DFT results

LAK run on HfTi₂PdNi₃P₄ [Pm] (remark: doubtful: it includes the strain energy of another functional's geometry) finished: energy of formation = -0.90 eV/atom
SOGGA run on WTi₂S₂Se₄ [P3m1] (remark: doubtful: it includes the strain energy of another functional's geometry) finished: energy of formation = -0.91 eV/atom
SevenNet-l3i5 (machine-learned potential) run on distrontium iridium tetroxide (Sr₂IrO₄) [I4/mmm] finished: energy of formation = -1.93 eV/atom
HSE06 hybrid DFT run on SrScAlSe₄ [P4/nbm] finished: energy of formation = -1.67 eV/atom
RPA@r²SCAN run on TiCu3 [Pmmn] (remark: doubtful: it includes the strain energy of another functional's geometry) finished: energy of formation = -0.07 eV/atom
GGA-PBEsol run on Mg2Zn2CdSe4Te [Cm], Cm order with 50% unlike pairs finished: energy of formation = -0.75 eV/atom
SevenNet-l3i5 (machine-learned potential) run on KCd2BO3F2 [R32] finished: energy of formation = -1.96 eV/atom
vdW-DF-cx run on Na₂Bi₂O₂SSe [Cm] (remark: doubtful: it includes the strain energy of another functional's geometry) finished: energy of formation = -1.03 eV/atom
PET-OMat-S (machine-learned potential) run on Au₃InBi [P3m1] finished: energy of formation = -0.06 eV/atom
OFR2 run on W₃GaC₂ [P6₃/mmc] (remark: doubtful: it includes the strain energy of another functional's geometry) finished: energy of formation = 0.14 eV/atom
BLYP run on HfTi₂P₄ [Immm] (remark: doubtful: it includes the strain energy of another functional's geometry) finished: energy of formation = -0.70 eV/atom
PET-MAD-S 1.6 (machine-learned potential) run on Rb₂CaF₂I₂ [I4/mmm] finished: energy of formation = -2.73 eV/atom
r²SCAN+rVV10 run on ordered Ba₀.₂₅Sr₀.₇₅O [Cmmm] (remark: doubtful: it includes the strain energy of another functional's geometry) finished: energy of formation = -3.00 eV/atom
RPA@r²SCAN run on SrNiO₂ [P4/mmm] (remark: doubtful: it includes the strain energy of another functional's geometry) finished: energy of formation = -1.97 eV/atom
MS2 run on Sr2NaAuO4 [P4/mmm] (remark: doubtful: it includes the strain energy of another functional's geometry) finished: energy of formation = -1.80 eV/atom
SevenNet-0 (machine-learned potential) run on ScCo2C [P6222] finished: energy of formation = -0.36 eV/atom